Computed values

r2SCAN on HSE06 geometries run on β-silicon nitride, interstitial O, charge +1, spin 1/2, about C1 symmetry, nucleus: Si with 4 N at 1.69 to 1.80 Å, 1.8 Å from the atom with the most spin, the higher in isotropic coupling's size of 2 such finished: Voronoi spin population of the atom = -0.006 electrons
PBEsol on HSE06 geometries run on low quartz (silicon dioxide), Ge substitutional on Si next to a B substitutional on Si, charge 0, spin 1/2, about C1 symmetry, nucleus: Si with 4 O at 1.61 to 1.62 Å, 3.92 Å from the atom with the most spin finished: Voronoi spin population of the atom = 0.000 electrons
HSE06 run on rutile SnO2 in P42/mnm, vacancy of O, charge +1, spin 1/2, about C2v symmetry, nucleus: Sn with 6 O at 2.05 to 2.09 Å, 4.82 Å from the atom with the most spin, mean of 4 alike finished: Voronoi spin population of the atom = 0.002 electrons, s contribution to the site's PAW-sphere spin magnetisation = 0.003 electrons
HSE06 run on 4H-SiC in P63mc, P on Si's site next to a vacancy of Si, 4H polytype, charge -2, spin 1/2, on the hexagonal site of Si and the quasi-cubic site of Si, about C1 symmetry, nucleus: Si with 4 C at 1.83 to 1.91 Å, 1.83 Å from the atom with the most spin, the lower in isotropic coupling's size of 2 such finished: Voronoi spin population of the atom = 0.005 electrons, s contribution to the site's PAW-sphere spin magnetisation = -0.003 electrons, l = 1 component of the spin population in the atom's PAW sphere = -0.008 electrons, N_d↑ − N_d↓ in the atom's PAW sphere = 0.010 electrons
PBEsol on HSE06 geometries run on Si (silicon), interstitial Ta, charge +2, spin 3/2, about Td symmetry, nucleus: Ta with 10 Si at 2.49 to 2.79 Å, part of the defect and with the most spin (remark: sensitive to the k-mesh) finished: Voronoi spin population of the atom = 0.497 electrons
PBEsol on HSE06 geometries run on HfO2 (hafnium dioxide) in Pca21, orthorhombic, oxygen–hafnium divacancy, charge -3, spin 1/2, on the O site with 3 Hf at a mean 2.10 Å, about C1 symmetry, nucleus: Hf with 6 O at 2.02 to 2.24 Å, with the most spin (remark: the electron may be partly the host's own) finished: Voronoi spin population of the atom = 0.304 electrons
DD-PBE0 on HSE06 geometries run on A-type lanthanum(III) oxide, vacant O site, charge +1, spin 1/2, on the O site with 6 La at a mean 2.73 Å, about D3d symmetry, nucleus: La with 7 O at 2.35 to 2.75 Å, 3.82 Å from the atom with the most spin, mean of 6 alike finished: Voronoi spin population of the atom = 0.001 electrons
PBEsol on HSE06 geometries run on zinc blende GeSi, interstitial F, an ordered alloy, charge 0, spin 1/2, about Cs symmetry, nucleus: Si with 4 Ge at 2.40 to 2.41 Å, 5.99 Å from the atom with the most spin, mean of 6 alike (remark: this charge is never the stable one) finished: Voronoi spin population of the atom = 0.009 electrons